Computed values

[r²SCAN+rVV10] Y₂N (space group R3̄m): reflectivity (450 nm) = 22 %, reflectivity (550 nm) = 39 %, reflectivity (633 nm) = 46 %, reflectivity (650 nm) = 47 %
[DFT-r2SCAN] Pd7SnSb2As2 (space group I4/mmm): tin electric field gradient (Vzz) = 3.20 ×10²¹ V/m², η of the EFG at Sn = 0.00, antimony electric field gradient (Vzz) = -8.22 ×10²¹ V/m², η of the EFG at Sb = 0.00, magnitude of the Sb quadrupole coupling constant = 108 MHz, highest Sb NQR frequency = 32.4 MHz
[DFT-r2SCAN] MnRhP (space group Pnma): cell volume per atom = 13.4 Å³ per atom
[r²SCAN+rVV10] C₁₂H₁₃NO₈ (space group P1̄): electron effective mass at 11° from the c axis = 2.4 m₀, effective electron mass at 19° to the a direction = 18 m₀
[r²SCAN+U] CuCoPdO₄ (space group Imma): single-crystal elastic constant C44 = 82.7 GPa, single-crystal elastic constant C55 = 75.2 GPa, single-crystal elastic constant C66 = 55.2 GPa
[DFT-r2SCAN] Mg₃In (space group I4/mmm): reflectivity (450 nm) = 86 %, reflectivity (550 nm) = 85 %, reflectivity (633 nm) = 87 %, reflectivity (650 nm) = 87 %
[DFT-r2SCAN] Ni9PdPt2 (space group P4/mmm): computed E_gap with SO coupling = 0.00 eV
[r²SCAN+rVV10] KFePuS₃ (space group P2₁/m): potassium electric field gradient (Vzz) = -0.87 ×10²¹ V/m², η of the EFG at K = 0.20, magnitude of the K quadrupole coupling constant = 1.27 MHz, highest K NQR frequency = 0.639 MHz, iron electric field gradient (Vzz) = -6.40 ×10²¹ V/m², η of the EFG at Fe = 0.56
[DFT-r2SCAN] CsCN₃O₆ (space group P2₁/c): closest N–O contact distance = 1.23 Å, closest C–N contact distance = 1.39 Å, closest Cs–O contact distance = 3.07 Å
[DFT-r2SCAN] SrAg₂InF₈ (space group P1̄): single-crystal elastic constant C44 = 20.4 GPa, single-crystal elastic constant C55 = 32.4 GPa, single-crystal elastic constant C66 = 16.2 GPa, single-crystal elastic constant C14 = 1.5 GPa, single-crystal elastic constant C15 = 1.1 GPa, single-crystal elastic constant C16 = 4.2 GPa
[DFT-r2SCAN] MnNi₄Cu₃ (space group P2/c): plasma frequency ωp = 5.08 eV, root-mean-square Fermi velocity = 3.81 ×10⁵ m/s, interconnect figure of merit ρλ = 10.3 ×10⁻¹⁶ Ω m², ħω_p,min = 5.01 eV, largest intraband plasma frequency = 5.16 eV, ρλ product along the best axis = 9.53 ×10⁻¹⁶ Ω m²
[DFT-r2SCAN] phenakite-type Li₂SeO₄: hull distance = 0.0 meV atom⁻¹, E_coh = 4.00 eV/atom, theoretical density = 2.99 g/cm3
[r²SCAN+U] La₂NiGeO₆ (space group C2/m): formation energy from the elements = -2.82 eV/atom
[DFT-r2SCAN] U2SbN2 (space group I4/mmm): net spin moment = 0.60 μB/atom
[DFT-r2SCAN] Sc₃Zr₃MnTe₂ (space group P6̄2m): DOS at EF = 0.64 per eV per atom
[DFT-r2SCAN] TlCr₂RhO₈ (space group P3̄m1): computed Eg^dir (with SOC) = 1.44 eV
[r²SCAN+rVV10] CaAgSb (space group P6₃mc), recoil-free γ-ray resonance absorption by antimony-121: δ(Sb) relative to InSb = 1.52 mm/s, electric quadrupole interaction parameter eQV_zz for antimony = 0.38 mm/s, antimony electric field gradient (Vzz) = -0.87 ×10²¹ V/m², η of the EFG at Sb = 0.00
[r²SCAN+SOC] NaBiGeS₃ (space group P2₁/m): spin-orbit-induced spin splitting in the valence band = 0.00 meV, spin-splitting coefficient αVB = 0.00 eV Å, conduction band spin-splitting energy = 0.00 meV, conduction-band spin-splitting coefficient α = 0.00 eV Å
[DFT-r2SCAN] Sc₃RhIn₂AlGe₂ (space group Amm2): real dielectric function ε1(633 nm) = 11, absorptive part ε2 of the complex permittivity for 633 nm light = 19
[r²SCAN+U] CuFeCrO₄ (space group P4₁22): net spin moment = 0.14 μB/atom
[DFT-r2SCAN] Cu6Zn3Ge (space group P21/m): germanium electric field gradient (Vzz) = 2.41 ×10²¹ V/m², η of the EFG at Ge = 0.64, magnitude of the Ge quadrupole coupling constant = 11.4 MHz, highest Ge NQR frequency = 1.84 MHz
[DFT-r2SCAN] NbIr₆Zn₅ (space group Cmmm): closest Ir–Zn contact distance = 2.59 Å, closest Nb–Ir contact distance = 2.65 Å
[DFT-r2SCAN] Ag5Zn (space group Cm): DOS at EF = 0.26 per eV per atom
[DFT-r2SCAN] Y₂PdCuGa₄ (space group Amm2): mean Bader atomic volume of yttrium = 15.4 Å³, mean Bader atomic volume of palladium = 21.4 Å³, mean Bader atomic volume of copper = 16.9 Å³, mean Bader atomic volume of gallium = 18.6 Å³